First-principles data

Within PBEsol on HSE06 geometries, a vacant O site adjacent to a substitutional Nb impurity at the Zr site in monoclinic zirconia (P21/c, monoclinic) (charge -1, spin 1, on the O site with 4 Zr at a mean 2.21 Å, about C1 symmetry, nucleus: Zr with 6 O at 2.01 to 2.32 Å, 3.3 Å from the atom with the most spin) (remark: not checked against measurements) is found to have a ⁹¹Zr quadrupole coupling constant CQ of -24.5 MHz.